Calculated properties

RPBE//r2SCAN+rVV10 gives a neutral P atom on Ge's site in Ge(111)-H surface (1.25 nm² supercell) (remark: r2SCAN+rVV10 missed its lab check) a segregation energy from the eighth atomic layer to the top atomic layer (negative if favourable) of -0.07 eV, a segregation energy from the eighth atomic layer to the second atomic layer (negative if favourable) of 0.09 eV, a segregation energy from the eighth atomic layer to the third atomic layer (negative if favourable) of 0.12 eV, a segregation energy from the eighth atomic layer to the fourth atomic layer (negative if favourable) of 0.08 eV and a segregation energy from the eighth atomic layer to the top atomic layer, with that site's H gone to the gas as ½ H2 (negative if favourable) of -0.98 eV.

RPBE//r2SCAN+rVV10 gives a neutral Ga atom on Ge's site in Ge(111)-H surface (1.25 nm² supercell) (remark: r2SCAN+rVV10 missed its lab check) a segregation energy from the eighth atomic layer to the top atomic layer (negative if favourable) of 0.19 eV, a segregation energy from the eighth atomic layer to the second atomic layer (negative if favourable) of 0.09 eV, a segregation energy from the eighth atomic layer to the third atomic layer (negative if favourable) of 0.02 eV, a segregation energy from the eighth atomic layer to the fourth atomic layer (negative if favourable) of 0.02 eV and a segregation energy from the eighth atomic layer to the top atomic layer, with that site's H gone to the gas as ½ H2 (negative if favourable) of 0.31 eV.

HSE06-D3(BJ)//r2SCAN+rVV10 predicts that a neutral P atom on As's site in adsorbate-free GaAs(001) with the c(4×4)α structure (1.28 nm² supercell) (remark: r2SCAN+rVV10 missed its lab check) has a segregation energy from the eighth atomic layer to the top atomic layer (negative if favourable) of 0.30 eV, a segregation energy from the eighth atomic layer to the second atomic layer (a fourfold site) (negative if favourable) of 0.03 eV, a segregation energy from the eighth atomic layer to the second atomic layer (a fourfold site next to two anions) (negative if favourable) of 0.10 eV, a segregation energy from the eighth atomic layer to the second atomic layer (a threefold site) (negative if favourable) of 0.21 eV, a segregation energy from the eighth atomic layer to the second atomic layer (a threefold site next to one anion) (negative if favourable) of 0.22 eV and a segregation energy from the eighth atomic layer to the fourth atomic layer (negative if favourable) of -0.06 eV.

HSE06-D3(BJ)//r2SCAN+rVV10 gives a neutral As atom on Si's site in Si(111)-H surface (1.15 nm² supercell) (remark: r2SCAN+rVV10 missed its lab check) a segregation energy from the eighth atomic layer to the top atomic layer (negative if favourable) of 0.39 eV, a segregation energy from the eighth atomic layer to the second atomic layer (negative if favourable) of 0.07 eV, a segregation energy from the eighth atomic layer to the third atomic layer (negative if favourable) of 0.05 eV, a segregation energy from the eighth atomic layer to the fourth atomic layer (negative if favourable) of 0.02 eV and a segregation energy from the eighth atomic layer to the top atomic layer, with that site's H gone to the gas as ½ H2 (negative if favourable) of -0.68 eV.